First-principles data

A Lu atom occupying a Hf lattice site in baddeleyite-type HfO2 (net spin 2 μB at charge +1 and 1 μB at charge 0) was studied in DD-r2SCAN (remark: the same atoms are lower as another defect; the host also self-traps holes; from an extrapolated curve; such barriers missed their lab check, and real ones can be far lower), where its classical capture barrier from the configuration-coordinate curves (hole capture at charge 0) equals 0.02 eV and its Marcus capture barrier (hole capture at charge 0) equals 0.03 eV.